ordered Hf0.25Ti0.75N(201) in No. 65, sites: 1 / RPA, on RPBE's structures / RPA adsorption energy of H: -0.24 eV / RPA adsorption energy of S: -1.06 eV / hydrogen adsorption energy minus sulfur adsorption energy within the random-phase approximation (RPA): 0.82 eV